Compound, System, Method, Atomic spin population (Voronoi partitioning) [electrons]
Si (elemental silicon), "interstitial carbon adjacent to interstitial hydrogen, charge 0, spin 1/2, about C1 symmetry, nucleus: Si with 4 Si at 2.33 to 2.36 Å, 3.69 Å from the atom with the most spin", PBEsol on HSE06 geometries, 0.028